Relaxed structures from a DFT study of the reaction Ge-H* + MgCp2 → Ge-C5H5* + MgH(C5H5) (ligand's swap with surface hydrogen) on Ge(100)-(2×1), with one H on each dimer atom

They can include metastable forms and reference structures, such as a clean host or a free molecule. Learned potentials proposed many of the starting structures, and made any amorphous part.

A slab (10 C, 56 Ge, 34 H and 1 Mg atoms), relaxed in r2SCAN+rVV10 with the first 32 atoms held:
101
Lattice="11.3135 0 0 0 11.3135 0 0 0 30" pbc="T T F"
H 3.677 0.849 6.007
H 9.331 0.846 6
H 4.808 1.98 6.007
H 10.467 1.982 6
H 0.846 3.674 6
H 6.505 3.677 6.007
H 1.982 4.811 6
H 7.637 4.808 6.007
H 3.674 6.503 6
H 9.334 6.505 6.007
H 4.811 7.639 6
H 10.465 7.637 6.007
H 0.849 9.334 6.007
H 6.503 9.331 6
H 1.98 10.465 6.007
H 7.639 10.467 6
Ge 2.828 0 6.937
Ge 8.485 0 6.937
Ge 0 2.828 6.937
Ge 5.657 2.828 6.937
Ge 2.828 5.657 6.937
Ge 8.485 5.657 6.937
Ge 0 8.485 6.937
Ge 5.657 8.485 6.937
Ge 1.414 1.414 8.352
Ge 7.071 1.414 8.352
Ge 4.243 4.243 8.352
Ge 9.899 4.243 8.352
Ge 1.414 7.071 8.352
Ge 7.071 7.071 8.352
Ge 4.243 9.899 8.352
Ge 9.899 9.899 8.352
Ge 11.291 0.022 9.758
Ge 2.807 2.849 9.758
Ge 8.507 2.806 9.758
Ge 0.021 5.636 9.759
Ge 5.635 5.679 9.758
Ge 2.851 8.463 9.758
Ge 8.462 8.508 9.758
Ge 5.68 11.29 9.758
Ge 4.244 1.412 11.084
Ge 7.071 4.242 11.083
Ge 9.897 7.073 11.084
Ge 1.414 9.899 11.083
Ge 9.899 1.414 11.254
Ge 1.415 4.242 11.253
Ge 4.243 7.071 11.254
Ge 7.071 9.899 11.256
Ge 5.658 2.827 12.445
Ge 8.483 5.658 12.444
Ge -0.001 8.487 12.445
Ge 2.829 11.312 12.444
Ge 8.486 0 12.717
Ge 0 2.828 12.712
Ge 2.829 5.656 12.712
Ge 5.656 8.484 12.716
Ge 1.497 1.33 13.999
Ge 6.991 1.499 14.006
Ge 4.326 4.16 13.999
Ge 9.816 4.325 13.998
Ge 7.15 6.985 14.005
Ge 1.332 7.154 13.999
Ge 9.985 9.819 14.007
Ge 4.156 9.978 14.005
Ge 5.121 0.534 15.254
Ge 3.357 2.299 15.258
Ge 7.958 3.364 15.264
Ge 6.185 5.121 15.265
Ge 10.785 6.184 15.257
Ge 9.02 7.949 15.255
Ge 2.293 9.012 15.265
Ge 0.536 10.785 15.265
H 5.496 0.156 16.697
H 2.983 2.672 16.703
H 8.352 2.994 16.702
H 5.795 5.492 16.704
H 11.159 5.809 16.702
H 8.644 8.323 16.698
H 2.664 8.621 16.704
H 0.167 11.176 16.705
H 8.505 0.018 16.776
H 5.622 8.44 16.808
C 8.489 0.006 17.858
C 5.649 8.47 17.89
H 6.953 1.547 18.355
H 7.192 6.939 18.397
H 10.032 9.787 18.366
H 4.109 10.008 18.387
C 7.671 0.813 18.69
C 6.477 7.678 18.726
C 4.85 9.297 18.721
C 9.295 10.505 18.696
Mg 7.075 9.904 19.037
C 7.97 0.496 20.039
C 8.973 10.808 20.043
C 6.19 8.017 20.073
C 5.185 9.017 20.07
H 7.519 0.947 20.911
H 6.649 7.58 20.948
H 4.744 9.477 20.941
H 9.423 10.362 20.917

A slab (10 C, 56 Ge, 34 H and 1 Mg atoms), relaxed in r2SCAN+rVV10 with the first 32 atoms held:
101
Lattice="11.3135 0 0 0 11.3135 0 0 0 30" pbc="T T F"
H 3.677 0.849 6.007
H 9.331 0.846 6
H 4.808 1.98 6.007
H 10.467 1.982 6
H 0.846 3.674 6
H 6.505 3.677 6.007
H 1.982 4.811 6
H 7.637 4.808 6.007
H 3.674 6.503 6
H 9.334 6.505 6.007
H 4.811 7.639 6
H 10.465 7.637 6.007
H 0.849 9.334 6.007
H 6.503 9.331 6
H 1.98 10.465 6.007
H 7.639 10.467 6
Ge 2.828 0 6.937
Ge 8.485 0 6.937
Ge 0 2.828 6.937
Ge 5.657 2.828 6.937
Ge 2.828 5.657 6.937
Ge 8.485 5.657 6.937
Ge 0 8.485 6.937
Ge 5.657 8.485 6.937
Ge 1.414 1.414 8.352
Ge 7.071 1.414 8.352
Ge 4.243 4.243 8.352
Ge 9.899 4.243 8.352
Ge 1.414 7.071 8.352
Ge 7.071 7.071 8.352
Ge 4.243 9.899 8.352
Ge 9.899 9.899 8.352
Ge 11.29 0.021 9.758
Ge 8.507 2.805 9.757
Ge 2.806 2.852 9.757
Ge 0.022 5.636 9.757
Ge 5.634 5.679 9.757
Ge 2.849 8.464 9.757
Ge 8.464 8.509 9.758
Ge 5.681 11.292 9.757
Ge 4.247 1.418 11.079
Ge 7.07 4.241 11.081
Ge 9.902 7.074 11.084
Ge 1.414 9.899 11.084
Ge 9.897 1.412 11.254
Ge 1.414 4.245 11.252
Ge 4.242 7.073 11.252
Ge 7.074 9.903 11.255
Ge 2.832 0.003 12.436
Ge 5.66 2.828 12.447
Ge 8.485 5.656 12.437
Ge 0.003 8.486 12.453
Ge 8.484 0.003 12.725
Ge 11.311 2.829 12.706
Ge 2.829 5.66 12.712
Ge 5.658 8.49 12.709
Ge 1.5 1.337 13.987
Ge 6.986 1.502 14.017
Ge 4.325 4.164 13.998
Ge 9.812 4.322 13.993
Ge 7.153 6.988 13.991
Ge 1.337 7.154 14.01
Ge 9.986 9.816 14.015
Ge 4.167 9.993 13.995
Ge 5.116 0.542 15.269
Ge 3.353 2.304 15.253
Ge 7.953 3.369 15.266
Ge 6.187 5.132 15.256
Ge 10.785 6.174 15.256
Ge 9.018 7.938 15.257
Ge 2.314 9.023 15.257
Ge 0.549 10.79 15.256
H 8.695 11.174 16.609
H 5.469 0.175 16.717
H 2.966 2.681 16.693
H 8.326 3.007 16.711
H 5.811 5.519 16.697
H 11.15 5.786 16.7
H 8.632 8.291 16.704
H 2.701 8.659 16.701
H 0.19 11.183 16.7
H 0.199 8.313 17.48
C 8.52 11.278 17.671
H 6.915 9.778 18.066
H 9.952 1.574 18.256
C 7.582 10.542 18.439
C 9.184 0.87 18.539
C 11.303 8.483 18.527
H 9.695 6.999 18.959
H 1.431 10.099 19.061
Mg 9.712 10.023 19.223
C 10.346 7.788 19.308
C 0.642 9.425 19.362
C 8.654 0.693 19.842
C 7.664 10.994 19.78
C 10.406 8.301 20.629
H 7.07 10.633 20.607
H 8.947 1.24 20.726
C 0.087 9.312 20.662
H 9.807 7.972 21.465
H 0.378 9.887 21.528

A slab (10 C, 56 Ge, 34 H and 1 Mg atoms), relaxed in r2SCAN+rVV10 with the first 32 atoms held:
101
Lattice="11.3135 0 0 0 11.3135 0 0 0 30" pbc="T T F"
H 3.677 0.849 6.007
H 9.331 0.846 6
H 4.808 1.98 6.007
H 10.467 1.982 6
H 0.846 3.674 6
H 6.505 3.677 6.007
H 1.982 4.811 6
H 7.637 4.808 6.007
H 3.674 6.503 6
H 9.334 6.505 6.007
H 4.811 7.639 6
H 10.465 7.637 6.007
H 0.849 9.334 6.007
H 6.503 9.331 6
H 1.98 10.465 6.007
H 7.639 10.467 6
Ge 2.828 0 6.937
Ge 8.485 0 6.937
Ge 0 2.828 6.937
Ge 5.657 2.828 6.937
Ge 2.828 5.657 6.937
Ge 8.485 5.657 6.937
Ge 0 8.485 6.937
Ge 5.657 8.485 6.937
Ge 1.414 1.414 8.352
Ge 7.071 1.414 8.352
Ge 4.243 4.243 8.352
Ge 9.899 4.243 8.352
Ge 1.414 7.071 8.352
Ge 7.071 7.071 8.352
Ge 4.243 9.899 8.352
Ge 9.899 9.899 8.352
Ge 11.291 0.023 9.758
Ge 8.507 2.806 9.757
Ge 2.805 2.852 9.757
Ge 0.021 5.636 9.758
Ge 5.634 5.679 9.758
Ge 2.85 8.463 9.757
Ge 8.464 8.507 9.758
Ge 5.68 11.29 9.756
Ge 4.243 1.414 11.078
Ge 7.071 4.242 11.081
Ge 9.899 7.071 11.087
Ge 1.414 9.899 11.082
Ge 9.899 1.416 11.253
Ge 1.412 4.245 11.254
Ge 4.241 7.071 11.253
Ge 7.072 9.899 11.254
Ge 2.83 0.002 12.439
Ge 5.656 2.827 12.439
Ge 8.484 5.655 12.446
Ge 0.002 8.487 12.447
Ge 8.485 0.001 12.713
Ge -0.001 2.83 12.714
Ge 2.827 5.658 12.714
Ge 5.656 8.485 12.712
Ge 1.499 1.333 13.995
Ge 6.986 1.497 13.998
Ge 4.324 4.158 13.995
Ge 9.812 4.324 14.007
Ge 7.149 6.984 14.002
Ge 1.333 7.158 14.007
Ge 9.986 9.822 14.003
Ge 4.16 9.985 13.997
Ge 5.124 0.533 15.259
Ge 3.359 2.298 15.258
Ge 7.948 3.356 15.264
Ge 6.179 5.122 15.263
Ge 10.781 6.19 15.262
Ge 9.011 7.959 15.253
Ge 2.302 9.024 15.263
Ge 0.536 10.792 15.263
H 5.503 0.153 16.701
H 2.981 2.676 16.7
H 8.325 2.972 16.705
H 5.789 5.494 16.701
H 11.157 5.814 16.708
H 8.624 8.341 16.692
H 2.687 8.646 16.704
H 0.166 11.183 16.701
H 8.495 5.591 17.515
H 0.078 8.462 17.513
H 6.737 7.355 18.533
H 9.589 10.215 18.471
C 8.335 5.797 18.564
C 11.172 8.644 18.556
C 7.408 6.727 19.1
C 10.222 9.568 19.061
H 9.766 4.405 19.559
C 9.007 5.17 19.643
H 1.263 7.261 19.6
Mg 9.544 7.434 19.682
C 0.485 8.008 19.657
C 7.508 6.674 20.514
C 10.261 9.502 20.476
C 8.496 5.713 20.849
C 11.235 8.539 20.845
H 6.926 7.257 21.213
H 9.662 10.091 21.155
H 8.797 5.435 21.848
H 0.193 8.266 21.854

A slab (10 C, 56 Ge, 34 H and 1 Mg atoms), relaxed in r2SCAN+rVV10 with the first 32 atoms held:
101
Lattice="11.3135 0 0 0 11.3135 0 0 0 30" pbc="T T F"
H 3.677 0.848 6.007
H 9.331 0.846 6
H 4.808 1.98 6.007
H 10.467 1.982 6
H 0.846 3.674 6
H 6.505 3.677 6.007
H 1.982 4.811 6
H 7.637 4.808 6.007
H 3.674 6.503 6
H 9.334 6.505 6.007
H 4.811 7.639 6
H 10.465 7.637 6.007
H 0.848 9.334 6.007
H 6.503 9.331 6
H 1.98 10.465 6.007
H 7.639 10.467 6
Ge 2.828 0 6.937
Ge 8.485 0 6.937
Ge 0 2.828 6.937
Ge 5.657 2.828 6.937
Ge 2.828 5.657 6.937
Ge 8.485 5.657 6.937
Ge 0 8.485 6.937
Ge 5.657 8.485 6.937
Ge 1.414 1.414 8.352
Ge 7.071 1.414 8.352
Ge 4.243 4.243 8.352
Ge 9.899 4.243 8.352
Ge 1.414 7.071 8.352
Ge 7.071 7.071 8.352
Ge 4.243 9.899 8.352
Ge 9.899 9.899 8.352
Ge 11.291 0.022 9.757
Ge 2.807 2.85 9.758
Ge 8.507 2.806 9.757
Ge 0.021 5.636 9.758
Ge 5.635 5.679 9.757
Ge 2.851 8.463 9.757
Ge 8.462 8.508 9.758
Ge 5.68 11.29 9.758
Ge 4.244 1.412 11.082
Ge 7.071 4.243 11.081
Ge 9.898 7.073 11.083
Ge 1.414 9.899 11.081
Ge 9.899 1.414 11.253
Ge 1.414 4.243 11.252
Ge 4.243 7.071 11.253
Ge 7.071 9.899 11.256
Ge 5.658 2.827 12.442
Ge 8.483 5.658 12.442
Ge -0.001 8.487 12.443
Ge 2.829 11.312 12.443
Ge 8.486 0.001 12.715
Ge 0 2.828 12.711
Ge 2.829 5.657 12.711
Ge 5.656 8.485 12.715
Ge 1.497 1.331 13.997
Ge 6.991 1.5 14.004
Ge 4.326 4.16 13.996
Ge 9.816 4.325 13.996
Ge 7.151 6.985 14.004
Ge 1.332 7.155 13.997
Ge 9.985 9.82 14.004
Ge 4.156 9.979 14.004
Ge 5.121 0.535 15.252
Ge 3.357 2.3 15.255
Ge 7.958 3.364 15.262
Ge 6.185 5.121 15.262
Ge 10.785 6.185 15.255
Ge 9.021 7.95 15.252
Ge 2.292 9.013 15.263
Ge 0.536 10.786 15.262
H 5.497 0.159 16.695
H 2.983 2.674 16.7
H 8.351 2.993 16.7
H 5.792 5.492 16.701
H 11.159 5.811 16.7
H 8.646 8.326 16.695
H 2.663 8.621 16.701
H 0.165 11.177 16.701
H 8.518 0.027 16.782
H 5.627 8.454 16.783
C 8.495 0.008 17.864
C 5.648 8.476 17.865
H 6.954 1.545 18.36
H 7.186 6.937 18.368
H 10.034 9.787 18.372
H 4.11 10.014 18.366
C 7.67 0.809 18.695
C 6.47 7.675 18.7
C 4.848 9.298 18.699
C 9.295 10.502 18.702
Mg 7.072 9.899 19.027
C 7.96 0.484 20.044
C 6.178 8.004 20.047
C 5.176 9.006 20.047
C 8.964 10.796 20.048
H 7.504 0.93 20.916
H 6.632 7.559 20.921
H 4.731 9.461 20.92
H 9.407 10.344 20.923

A slab (5 C, 56 Ge and 28 H atoms), relaxed in r2SCAN+rVV10 with the first 32 atoms held:
89
Lattice="11.3135 0 0 0 11.3135 0 0 0 30" pbc="T T F"
H 3.677 0.849 6.007
H 9.331 0.846 6
H 4.808 1.98 6.007
H 10.467 1.982 6
H 0.846 3.674 6
H 6.505 3.677 6.007
H 1.982 4.811 6
H 7.637 4.808 6.007
H 3.674 6.503 6
H 9.334 6.505 6.007
H 4.811 7.639 6
H 10.465 7.637 6.007
H 0.849 9.334 6.007
H 6.503 9.331 6
H 1.98 10.465 6.007
H 7.639 10.467 6
Ge 2.828 0 6.937
Ge 8.485 0 6.937
Ge 0 2.828 6.937
Ge 5.657 2.828 6.937
Ge 2.828 5.657 6.937
Ge 8.485 5.657 6.937
Ge 0 8.485 6.937
Ge 5.657 8.485 6.937
Ge 1.414 1.414 8.352
Ge 7.071 1.414 8.352
Ge 4.243 4.243 8.352
Ge 9.899 4.243 8.352
Ge 1.414 7.071 8.352
Ge 7.071 7.071 8.352
Ge 4.243 9.899 8.352
Ge 9.899 9.899 8.352
Ge 11.29 0.02 9.758
Ge 8.507 2.803 9.755
Ge 2.807 2.851 9.757
Ge 0.022 5.64 9.759
Ge 5.635 5.679 9.757
Ge 2.845 8.465 9.758
Ge 8.464 8.507 9.76
Ge 5.684 11.29 9.757
Ge 4.249 1.414 11.078
Ge 7.071 4.238 11.078
Ge 9.903 7.077 11.091
Ge 1.404 9.895 11.091
Ge 4.243 7.076 11.248
Ge 9.892 1.406 11.253
Ge 1.414 4.246 11.25
Ge 7.076 9.901 11.258
Ge 5.66 2.827 12.446
Ge 8.491 5.647 12.436
Ge 2.835 11.31 12.431
Ge 11.298 8.497 12.474
Ge 11.311 2.822 12.696
Ge 2.83 5.665 12.706
Ge 5.658 8.487 12.711
Ge 8.484 11.311 12.733
Ge 1.499 1.333 13.969
Ge 6.981 1.495 14.016
Ge 4.325 4.17 13.991
Ge 9.82 4.31 13.994
Ge 7.16 6.983 13.983
Ge 1.336 7.154 14.005
Ge 4.16 9.985 14.001
Ge 9.976 9.835 14.059
Ge 3.338 2.316 15.236
Ge 5.095 0.554 15.258
Ge 7.954 3.36 15.262
Ge 6.19 5.129 15.25
Ge 10.797 6.16 15.252
Ge 9.026 7.926 15.267
Ge 2.301 9.02 15.264
Ge 0.557 10.806 15.267
H 6.508 9.336 16.588
H 5.412 0.205 16.72
H 2.951 2.688 16.678
H 8.334 2.995 16.709
H 5.812 5.512 16.694
H 11.166 5.78 16.699
H 2.686 8.646 16.706
H 0.262 11.247 16.703
C 7.485 9.411 17.046
C 8.429 8.286 17.169
H 8.037 7.32 17.491
H 7.646 0.204 17.584
C 8.07 10.523 17.567
C 9.587 8.844 17.892
C 9.365 10.168 18.1
H 10.459 8.274 18.18
H 10.046 10.859 18.575

A slab (5 C, 56 Ge and 28 H atoms), relaxed in r2SCAN+rVV10 with the first 32 atoms held:
89
Lattice="11.3135 0 0 0 11.3135 0 0 0 30" pbc="T T F"
H 3.677 0.849 6.007
H 9.331 0.846 6
H 4.808 1.98 6.007
H 10.467 1.982 6
H 0.846 3.674 6
H 6.505 3.677 6.007
H 1.982 4.811 6
H 7.637 4.808 6.007
H 3.674 6.503 6
H 9.334 6.505 6.007
H 4.811 7.639 6
H 10.465 7.637 6.007
H 0.849 9.334 6.007
H 6.503 9.331 6
H 1.98 10.465 6.007
H 7.639 10.467 6
Ge 2.828 0 6.937
Ge 8.485 0 6.937
Ge 0 2.828 6.937
Ge 5.657 2.828 6.937
Ge 2.828 5.657 6.937
Ge 8.485 5.657 6.937
Ge 0 8.485 6.937
Ge 5.657 8.485 6.937
Ge 1.414 1.414 8.352
Ge 7.071 1.414 8.352
Ge 4.243 4.243 8.352
Ge 9.899 4.243 8.352
Ge 1.414 7.071 8.352
Ge 7.071 7.071 8.352
Ge 4.243 9.899 8.352
Ge 9.899 9.899 8.352
Ge 11.291 0.021 9.757
Ge 8.507 2.808 9.759
Ge 2.805 2.852 9.757
Ge 0.018 5.639 9.759
Ge 5.636 5.679 9.757
Ge 2.849 8.463 9.759
Ge 8.464 8.507 9.759
Ge 5.684 11.286 9.754
Ge 4.247 1.409 11.07
Ge 7.075 4.249 11.086
Ge 9.896 7.074 11.093
Ge 1.409 9.895 11.085
Ge 1.41 4.247 11.249
Ge 9.898 1.411 11.252
Ge 4.246 7.072 11.253
Ge 7.073 9.897 11.257
Ge 5.661 2.82 12.43
Ge 2.836 11.31 12.43
Ge 8.481 5.664 12.462
Ge 11.308 8.487 12.461
Ge 11.308 2.831 12.704
Ge 2.825 5.662 12.706
Ge 5.661 8.482 12.72
Ge 8.488 11.309 12.719
Ge 1.506 1.338 13.972
Ge 6.989 1.497 13.999
Ge 4.32 4.151 13.972
Ge 9.818 4.323 14.006
Ge 7.154 6.997 14.035
Ge 1.332 7.151 14.009
Ge 9.976 9.816 14.032
Ge 4.158 9.981 13.999
Ge 3.358 2.3 15.245
Ge 6.168 5.107 15.244
Ge 0.549 10.803 15.243
Ge 5.122 0.534 15.254
Ge 7.95 3.36 15.264
Ge 10.81 6.157 15.28
Ge 9.047 7.927 15.317
Ge 2.296 9.02 15.265
H 5.496 0.157 16.699
H 2.975 2.683 16.685
H 8.316 2.986 16.711
H 5.721 5.436 16.679
H 11.229 5.735 16.694
H 2.671 8.655 16.712
H 0.214 11.248 16.677
C 8.598 8.403 17.247
H 7.854 9.196 17.162
H 7.266 6.617 17.66
H 10.463 9.619 17.677
C 8.201 7.12 17.854
C 9.901 8.717 17.863
C 9.208 6.692 18.662
C 10.259 7.681 18.668
H 9.23 5.759 19.207
H 11.186 7.598 19.218

A slab (5 C, 56 Ge and 28 H atoms), relaxed in r2SCAN+rVV10 with the first 32 atoms held:
89
Lattice="11.3135 0 0 0 11.3135 0 0 0 30" pbc="T T F"
H 3.677 0.849 6.007
H 9.331 0.846 6
H 4.808 1.98 6.007
H 10.467 1.982 6
H 0.846 3.674 6
H 6.505 3.677 6.007
H 1.982 4.811 6
H 7.637 4.808 6.007
H 3.674 6.503 6
H 9.334 6.505 6.007
H 4.811 7.639 6
H 10.465 7.637 6.007
H 0.849 9.334 6.007
H 6.503 9.331 6
H 1.98 10.465 6.007
H 7.639 10.467 6
Ge 2.828 0 6.937
Ge 8.485 0 6.937
Ge 0 2.828 6.937
Ge 5.657 2.828 6.937
Ge 2.828 5.657 6.937
Ge 8.485 5.657 6.937
Ge 0 8.485 6.937
Ge 5.657 8.485 6.937
Ge 1.414 1.414 8.352
Ge 7.071 1.414 8.352
Ge 4.243 4.243 8.352
Ge 9.899 4.243 8.352
Ge 1.414 7.071 8.352
Ge 7.071 7.071 8.352
Ge 4.243 9.899 8.352
Ge 9.899 9.899 8.352
Ge 11.291 0.021 9.757
Ge 8.507 2.808 9.758
Ge 2.805 2.852 9.756
Ge 0.018 5.639 9.758
Ge 5.635 5.679 9.757
Ge 2.85 8.463 9.758
Ge 8.464 8.507 9.759
Ge 5.684 11.286 9.753
Ge 4.248 1.41 11.069
Ge 7.075 4.249 11.085
Ge 9.897 7.073 11.091
Ge 1.409 9.895 11.084
Ge 1.41 4.247 11.248
Ge 9.898 1.411 11.251
Ge 4.245 7.072 11.253
Ge 7.073 9.897 11.256
Ge 5.661 2.821 12.43
Ge 2.836 11.311 12.429
Ge 8.482 5.664 12.461
Ge 11.309 8.486 12.458
Ge 11.308 2.832 12.703
Ge 2.824 5.662 12.707
Ge 5.66 8.483 12.719
Ge 8.488 11.309 12.717
Ge 1.506 1.339 13.971
Ge 6.989 1.497 13.997
Ge 4.321 4.152 13.972
Ge 9.819 4.323 14.006
Ge 7.153 6.998 14.034
Ge 1.33 7.151 14.01
Ge 9.977 9.816 14.026
Ge 4.158 9.981 13.998
Ge 3.358 2.3 15.244
Ge 6.171 5.107 15.244
Ge 0.547 10.805 15.24
Ge 5.122 0.534 15.253
Ge 7.952 3.358 15.263
Ge 10.804 6.159 15.282
Ge 9.045 7.931 15.313
Ge 2.295 9.022 15.264
H 5.497 0.161 16.699
H 2.976 2.682 16.685
H 8.317 2.983 16.71
H 5.725 5.433 16.679
H 11.218 5.739 16.698
H 2.67 8.659 16.712
H 0.211 11.252 16.673
H 7.892 9.252 17.141
C 8.608 8.434 17.237
H 7.215 6.699 17.664
H 10.508 9.593 17.664
C 8.164 7.173 17.858
C 9.914 8.714 17.86
C 9.15 6.724 18.681
C 10.232 7.678 18.682
H 9.135 5.801 19.243
H 11.152 7.572 19.24

A slab (5 C, 56 Ge and 28 H atoms), relaxed in r2SCAN+rVV10 with the first 32 atoms held:
89
Lattice="11.3135 0 0 0 11.3135 0 0 0 30" pbc="T T F"
H 3.677 0.848 6.007
H 9.331 0.846 6
H 4.808 1.98 6.007
H 10.467 1.982 6
H 0.846 3.674 6
H 6.505 3.677 6.007
H 1.982 4.811 6
H 7.637 4.808 6.007
H 3.674 6.503 6
H 9.334 6.505 6.007
H 4.811 7.639 6
H 10.465 7.637 6.007
H 0.848 9.334 6.007
H 6.503 9.331 6
H 1.98 10.465 6.007
H 7.639 10.467 6
Ge 2.828 0 6.937
Ge 8.485 0 6.937
Ge 0 2.828 6.937
Ge 5.657 2.828 6.937
Ge 2.828 5.657 6.937
Ge 8.485 5.657 6.937
Ge 0 8.485 6.937
Ge 5.657 8.485 6.937
Ge 1.414 1.414 8.352
Ge 7.071 1.414 8.352
Ge 4.243 4.243 8.352
Ge 9.899 4.243 8.352
Ge 1.414 7.071 8.352
Ge 7.071 7.071 8.352
Ge 4.243 9.899 8.352
Ge 9.899 9.899 8.352
Ge 11.29 0.022 9.758
Ge 2.806 2.85 9.757
Ge 8.505 2.812 9.758
Ge 0.017 5.635 9.759
Ge 5.637 5.681 9.759
Ge 2.854 8.463 9.755
Ge 8.463 8.506 9.761
Ge 5.68 11.287 9.757
Ge 4.242 1.408 11.078
Ge 7.075 4.252 11.091
Ge 9.893 7.068 11.091
Ge 1.419 9.899 11.078
Ge 9.893 1.414 11.249
Ge 1.411 4.243 11.25
Ge 4.251 7.079 11.253
Ge 7.069 9.895 11.259
Ge 5.66 2.821 12.431
Ge 0.011 8.479 12.436
Ge 2.829 11.311 12.446
Ge 8.473 5.672 12.473
Ge 11.304 2.827 12.706
Ge 2.835 5.66 12.695
Ge 5.66 8.487 12.733
Ge 8.483 11.312 12.712
Ge 1.486 1.332 13.991
Ge 6.985 1.497 14.003
Ge 4.323 4.158 13.969
Ge 9.816 4.321 14.006
Ge 1.348 7.15 13.993
Ge 9.987 9.81 13.982
Ge 4.162 9.989 14.016
Ge 7.136 6.994 14.057
Ge 3.339 2.32 15.236
Ge 5.1 0.563 15.259
Ge 7.949 3.358 15.264
Ge 6.163 5.101 15.266
Ge 10.811 6.174 15.252
Ge 9.045 7.945 15.264
Ge 2.296 9.017 15.262
Ge 0.528 10.78 15.25
H 7.607 10.453 16.572
H 5.447 0.244 16.721
H 2.967 2.708 16.678
H 8.324 2.974 16.707
H 5.723 5.401 16.702
H 11.191 5.806 16.699
H 2.661 8.637 16.709
H 0.143 11.157 16.693
C 7.546 9.478 17.036
C 8.682 8.549 17.163
H 9.645 8.955 17.479
C 6.442 8.884 17.567
H 5.443 9.297 17.583
C 8.142 7.39 17.897
C 6.815 7.598 18.108
H 8.724 6.529 18.192
H 6.134 6.913 18.593

A slab (5 C, 56 Ge and 28 H atoms), relaxed in r2SCAN+rVV10 with the first 32 atoms held:
89
Lattice="11.3135 0 0 0 11.3135 0 0 0 30" pbc="T T F"
H 3.677 0.848 6.007
H 9.331 0.846 6
H 4.808 1.98 6.007
H 10.467 1.982 6
H 0.846 3.674 6
H 6.505 3.677 6.007
H 1.982 4.811 6
H 7.637 4.808 6.007
H 3.674 6.503 6
H 9.334 6.505 6.007
H 4.811 7.639 6
H 10.465 7.637 6.007
H 0.848 9.334 6.007
H 6.503 9.331 6
H 1.98 10.465 6.007
H 7.639 10.467 6
Ge 2.828 0 6.937
Ge 8.485 0 6.937
Ge 0 2.828 6.937
Ge 5.657 2.828 6.937
Ge 2.828 5.657 6.937
Ge 8.485 5.657 6.937
Ge 0 8.485 6.937
Ge 5.657 8.485 6.937
Ge 1.414 1.414 8.352
Ge 7.071 1.414 8.352
Ge 4.243 4.243 8.352
Ge 9.899 4.243 8.352
Ge 1.414 7.071 8.352
Ge 7.071 7.071 8.352
Ge 4.243 9.899 8.352
Ge 9.899 9.899 8.352
Ge 11.291 0.021 9.758
Ge 8.507 2.807 9.759
Ge 2.805 2.852 9.757
Ge 0.018 5.639 9.759
Ge 5.636 5.679 9.758
Ge 2.849 8.463 9.759
Ge 8.463 8.506 9.76
Ge 5.684 11.286 9.754
Ge 4.247 1.41 11.07
Ge 7.075 4.248 11.086
Ge 9.897 7.074 11.093
Ge 1.408 9.895 11.086
Ge 1.41 4.247 11.249
Ge 9.898 1.411 11.253
Ge 4.246 7.072 11.253
Ge 7.073 9.898 11.258
Ge 5.66 2.821 12.431
Ge 2.837 11.31 12.43
Ge 8.483 5.662 12.461
Ge 11.306 8.489 12.462
Ge 11.309 2.832 12.706
Ge 2.826 5.662 12.705
Ge 5.661 8.483 12.72
Ge 8.488 11.31 12.72
Ge 1.505 1.337 13.972
Ge 6.989 1.499 13.999
Ge 4.319 4.151 13.973
Ge 9.82 4.324 14.01
Ge 7.154 6.994 14.032
Ge 1.333 7.152 14.007
Ge 9.973 9.816 14.036
Ge 4.16 9.981 14
Ge 3.357 2.299 15.245
Ge 6.167 5.108 15.243
Ge 0.55 10.802 15.244
Ge 5.122 0.535 15.254
Ge 7.95 3.36 15.265
Ge 10.813 6.161 15.281
Ge 9.043 7.924 15.317
Ge 2.297 9.02 15.264
H 5.498 0.161 16.7
H 2.974 2.681 16.685
H 8.314 2.985 16.713
H 5.722 5.442 16.678
H 11.234 5.743 16.695
H 2.672 8.654 16.711
H 0.222 11.249 16.679
C 8.564 8.372 17.246
H 7.768 9.113 17.158
H 7.356 6.504 17.682
H 10.344 9.714 17.654
C 8.255 7.071 17.867
C 9.845 8.778 17.852
C 9.293 6.72 18.674
C 10.276 7.775 18.664
H 9.379 5.796 19.228
H 11.209 7.76 19.21

A molecule (5 C, 6 H and 1 Mg atoms), relaxed in r2SCAN+rVV10:
12
pbc="F F F"
H 1.079 2.171 -2.103
Mg 0.508 1.024 -0.991
C 0.278 -1.199 -0.391
C 0.978 -0.538 0.651
C 0.112 0.435 1.211
C -1.123 0.375 0.516
C -1.02 -0.635 -0.474
H 0.659 -2.007 -0.999
H 1.984 -0.755 0.976
H 0.343 1.09 2.039
H -1.996 0.977 0.721
H -1.802 -0.938 -1.155
